Computed values

Within r²SCAN+U fit to orders, NiPtO3 [R3c] (transition: Néel) is found to have a mean-field Néel temperature T_N from energy mapping of 80 K, a paramagnetic Curie temperature θ_p by total-energy mapping of magnetic orders of -79 K, a width of the magnon spectrum from mapping the energies of magnetic orders onto a spin model of 21 meV and a spin-wave speed c from a spin model fitted to the energies of magnetic orderings of 7.1 km/s. When CoO (Fm-3m) is measured, the Curie-Weiss temperature is -330 K (MgO type). rock-salt CoO (transition: Néel) was studied in r²SCAN+U fit to orders, where its mean-field Néel temperature T_N from energy mapping equals 351 K, its paramagnetic Curie temperature θ_p by total-energy mapping of magnetic orders equals -198 K, its width of the magnon spectrum from mapping the energies of magnetic orders onto a spin model equals 68 meV and its spin-wave speed c from a spin model fitted to the energies of magnetic orderings equals 19.7 km/s.